rev-vdW-DF2 gives Al–Cl bond cleavage (Al(CH3CH(CH2)CH3)3Cl* → Al(CH3CH(CH2)CH3)3* + Cl*) on the Al/Co termination of CoAl(110) (remark: this method puts whole depositions too far uphill) a ΔrE for separately adsorbed species of -0.56 eV. optB88-vdW//r²SCAN+rVV10 predicts that the reaction HfCpCl3 → C5H4Cl3Hf* + H* (by C-H scission; HfCpCl3 = trichloro(cyclopentadienyl)hafnium) on pristine Mo(110) (1.12 nm² cell) (remark: r2SCAN+rVV10 missed its lab check on barriers; a lower path may exist; other bonds change too) has a transition-state level, with the zero of energy at the separated reactants of -2.32 eV. r²SCAN+rVV10 with PBEsol's Born charges and ε∞ gives an anatase cell of 8 TiO2 units in which scandium replaces 2 of the titanium atoms and chlorine replaces 2 of the oxygen atoms (lowest arrangement found, stress-free, space group P1, the ideal anatase cell's axes a ≤ b, single domain at 0 K and fixed strain) (remark: this method missed its lab check) a mean static dielectric constant ε0 of 27.5, an a-axis static dielectric constant of 35.5, a static relative permittivity along the b axis of 37.0 and a static relative permittivity along the c axis of 10.0. DD-r²SCAN gives C on Si's site next to O on C's site in 4H-SiC (P63mc) (in its lowest form at each charge) (remark: not checked against measurements) a defect relaxation volume in charge state +1 at EF = E_VBM of -8.0 Å^3, a trace of the relaxation volume tensor for q = +1, EF at the CBM of -7.5 Å^3, a dΔE_f/dε for (001) in-plane biaxial strain (positive in tension), q = +1, εF = 0 at the VBM of 100 meV/%, a strain sensitivity of the defect formation energy under [100] uniaxial tensile stress, signed minimum over orientations (q = +1, Fermi level at VBM) of -22 meV/% and a formation energy change per unit tensile strain under [100] uniaxial stress, highest value over orientations, q = +1, EF at the valence band maximum of 164 meV/%. r²SCAN gives polar Pca2₁ ZrO2 with cation-site fractions of 6.25% In and 6.25% Nb (stress-free, one quasi-random Zr28In2Nb2O64 cell, uniform polarization reversal with the polar and spacer layers swapping roles) (remark: not checked against measurements; another path to the same state is lower) an energy barrier for polarization reversal of 60.3 meV per formula unit. LAK ΔSCF on r²SCAN geometries predicts that an In atom (neighbours O at 2.05, 2.13, 2.14, 2.18 and 2.19 Å; nearest metal Ga at 3.05 Å; 3.72 Å from the defect) at interstitial H (charge +1; as a hydroxyl; nearest metals Zn at 2.4 Å, Zn at 2.4 Å, In at 2.5 Å, Zn at 2.8 Å and In at 2.9 Å) in amorphous In-Ga-Zn-O (In:Ga:Zn = 5:1:6) (remark: not checked against measurements; a learned potential made the glass; without the cell's charged background, about 0.2 eV higher per unit of positive charge) has a ΔEB(In 3d) with respect to the pristine-film In average of 0.08 eV. LAK ΔSCF on r²SCAN geometries predicts that an In atom (neighbours O at 2.03, 2.12, 2.13, 2.23 and 2.29 Å; nearest metal Ga at 3.09 Å; 2.73 Å from the defect) at interstitial H (charge +1; as a hydroxyl; nearest metals Ga at 2.4 Å, In at 2.7 Å, In at 2.8 Å, Ga at 3.1 Å and Ga at 3.3 Å) in amorphous In-Ga oxide (In:Ga = 1:1) (remark: not checked against measurements; a learned potential made the glass; without the cell's charged background, about 0.2 eV higher per unit of positive charge) has a ΔEB(In 3d) with respect to the pristine-film In average of 0.28 eV. ωB97M-V//PBE0-D3(BJ) gives gaseous MoBr4 a ΔE(BS singlet − triplet) of 30.6 kJ/mol. detailed balance with unit sticking on rev-vdW-DF2 predicts that CH3C(CH2)NH2 adsorbed on NiAl(110) exposing both Al and Ni atoms (remark: this method missed its lab check on binding energies) has a lg(k_des/s⁻¹) at T = 200 °C of 7.9, a lg(k_des/s⁻¹) at T = 300 °C of 9.4 and a lg(k_des/s⁻¹) at T = 400 °C of 10.4. transition-state theory on rev-vdW-DF2//r²SCAN+rVV10 (no better than guessing on published processes) predicts that the initial uptake of (tert-butyl)phosphine with no inhibitor on bare Si(100), with buckled dimers (p(2×2)) versus amorphous Si3N4 with 4.3 NH2 and 4.3 NH per nm² (precursor at 10 Pa) (remark: this method missed its lab check on sticking probabilities; first steps on ideal surfaces, not a film's selectivity; one patch of a glass that a learned potential made; the limits are for a further step that takes 1 s or no time; the slab has a lower form; this approach missed its lab check on selectivity; uptake on bare Si may be too low) has a lower limit on log10 of the uptake rate on the bare Si surface normalized to that on Si3N4 at 400 °C of 11.5, a lower limit on log10 of the uptake rate on the bare Si surface normalized to that on Si3N4 at 500 °C of 9.6, a lower limit on log10 of the uptake rate on the bare Si surface normalized to that on Si3N4 at 600 °C of 8.6, a high end of the range of log10(rate of uptake on adsorbate-free Si / rate on Si3N4) at 400 °C of 18.0, a high end of the range of log10(rate of uptake on adsorbate-free Si / rate on Si3N4) at 500 °C of 16.4 and a high end of the range of log10(rate of uptake on adsorbate-free Si / rate on Si3N4) at 600 °C of 15.0. GGA-PBEsol predicts that a substitutional Mg impurity in Ag (remark: this method missed its lab check) has a defect relaxation volume of 1.2 Å^3, a dE_f/dε for biaxial strain in the (111) plane, tension positive of -10 meV/% and a dE_f/dε (uniaxial stress ∥ [100], tensile ε > 0) of -1 meV/%. B2GP-PLYP-D3(BJ)//ωB97X-D3(BJ) gives the gas-phase dissociative electron attachment e⁻ + SnMe3(SiH3) → SnMe3 + SiH3⁻ (remark: not checked against measurements) a 0 K thermochemical threshold energy of 1.64 eV. scalar-relativistic ωB97M-V predicts that the isolated neutral Sn–Pt diatomic system (lowest electronic state found, head-on collision, by centre-of-mass energy) (remark: not checked against measurements; lacks spin-orbit coupling, which matters here) has a minimum interatomic separation R_min in a collision at 1 eV of 1.893 Å, a minimum interatomic separation R_min in a collision at 3 eV of 1.835 Å, a minimum interatomic separation R_min in a collision at 10 eV of 1.702 Å, a minimum interatomic separation R_min in a collision at 30 eV of 1.517 Å, a minimum interatomic separation R_min in a collision at 100 eV of 1.260 Å and a minimum interatomic separation R_min in a collision at 300 eV of 1.009 Å. ωB97M-V//PBE0-D3(BJ) gives the gas-phase reaction CrBr → Cr + Br a bond dissociation enthalpy (BDE) at 298 K of 317.8 kJ/mol, a ΔG (298 K, 1 bar) of 292 kJ/mol, a ΔG (500 K, 1 bar) of 274 kJ/mol and a ΔG (700 K, 1 bar) of 256 kJ/mol. DD-r²SCAN predicts that the Ca interstitial in Si (net spin 1 μB at charge +1 and 2 μB at charge 0) (remark: the spin is unsure; depends on the cell's size; such values missed their lab check) has a photoluminescence linewidth at 0 K for recombination of a conduction-band electron with the defect in charge state +1 of 0.04 eV and a FWHM at 0 K of the luminescence from hole capture by a centre of charge 0 of 0.06 eV. transition-state theory on optB88-vdW//r²SCAN+rVV10 gives HfCl4 adsorbed on hydroxylated (0001) face of hexagonal La2O3 at an areal OH density of 10.0 nm⁻² (1.20 nm² cell) (remark: not checked against measurements; includes a rearrangement of the surface; the slab has a lower form; the surface has many forms, and lower ones may exist) a kB T² d ln k_des/dT for molecular desorption at 250 °C of 3.53 eV, a log10(k_des/s⁻¹) for molecular desorption at 150 °C of -23.1, a log10(k_des/s⁻¹) for molecular desorption at 250 °C of -15.0, a log10(k_des/s⁻¹) for molecular desorption at 350 °C of -9.6 and a log10(k_des/s⁻¹) for molecular desorption at 450 °C of -5.6. scalar-relativistic r²SCAN predicts that the isolated neutral Ti–Ga diatomic system (lowest electronic state found, spin-unrestricted) has a ⟨S^2⟩ at 0.6 Å separation of 3.77, a ⟨S^2⟩ at 0.7 Å separation of 3.77, a ⟨S^2⟩ at 0.8 Å separation of 3.77, a ⟨S^2⟩ at 0.9 Å separation of 3.77, a ⟨S^2⟩ at 1 Å separation of 3.78 and a ⟨S^2⟩ at 1.1 Å separation of 0.77. r²SCAN-D4//ωB97X-D3(BJ) gives gaseous ZrOBr (name: bromooxozirconium) (remark: not checked against measurements) a vertical IE of 7.22 eV, an adiabatic ionization energy (AIE) of 7.16 eV, a vertical electron affinity (VEA) of 1.41 eV, an adiabatic electron affinity EA_ad of 1.50 eV and an anion VDE of 1.53 eV. RPBE on rescaled r²SCAN geometries gives cleavage along a (111) plane doped with Ru at Pt sites in Pt (Fm-3m, cubic) (3.72 Ru per nm² or 1 per 4 primitive cells of the plane, neutral cell, cut between atomic planes 2.27 Å apart) (remark: the same calculation in r2SCAN missed its lab check) a segregation energy per Ru atom from the bulk to the relaxed fracture surface (negative for an embrittler) of 0.50 eV and a relaxed (W_sep − W_sep,pure)/W_sep,pure of 11.3 %. r²SCAN+rVV10 predicts that a wurtzite-phase AlN (0001) layer between two grounded Ti-terminated TiN (111) contacts (16 cation planes thick, rock-salt TiN strained to fit the film, abrupt single-domain model, planes counted from the interface that the polarization points away from) (remark: not checked against measurements) has a mean cation Bader charge q_Bader in cation plane 1 of 2.39 e, a mean cation Bader charge q_Bader in cation plane 2 of 2.40 e, a mean cation Bader charge q_Bader in cation plane 3 of 2.40 e, a mean cation Bader charge q_Bader in cation plane 4 of 2.40 e, a mean cation Bader charge q_Bader in cation plane 5 of 2.40 e and a mean cation Bader charge q_Bader in cation plane 6 of 2.40 e. RPBE//PBE0-D3(BJ) gives the gas-phase reaction Al(CH3CH(CH3)O)(CH3)2 → AlH(CH3)2 + CH3C(CH3)O (remark: the same calculation in ωB97M-V missed its lab check on main-group barriers; the saddle lies below the separated products) an activation enthalpy at 298 K (one step) of 120.9 kJ/mol. PBEsol + Boltzmann transport with a constant mean free path gives CsC8 (P6/mmm, hexagonal) (r2SCAN structure) (remark: not checked against measurements) a transverse ordinary magnetoresistance Δρ/ρ0 (three-axis mean, B × mean free path = 100 T·nm) of 0.70 %, a transverse ordinary magnetoresistance Δρ/ρ0 (three-axis mean, B × mean free path = 1000 T·nm) of 30 %, an orbital Δρ/ρ (B ∥ I, three-axis average, Bℓ = 100 T nm) of 0.61 % and an orbital Δρ/ρ (B ∥ I, three-axis average, Bℓ = 1000 T nm) of 16 %. r²SCAN+rVV10 gives Mo(C6H6)2 adsorbed on a full inhibitor layer of aniline (bound by aniline → C6H6N* + ½ H2; 4.5 per nm²) on clean TiN(100) (1.78 nm² cell) (remark: not checked against measurements; a structure isn't fully relaxed) a ΔE_ads for the molecularly adsorbed state (negative = stable) of -0.61 eV. PBEsol on r²SCAN geometries gives the model's only W atom bonded to ten W and two O in the electrode in a stack of amorphous HfO2 between W(110) electrodes (remark: atoms' shifts narrowly missed their lab check; one small model of the interface; the stack has a lower, rebuilt form) an initial-state ΔEB(W 4f) relative to the mean EB inside the electrode of 0.50 eV.